Simulation summary

formula & space group & method & computed VBM–CBM gap [eV] \\
\hline
CdHgS$_2$ & Pmc2$_1$ & SCAN+rVV10 & 0.57 \\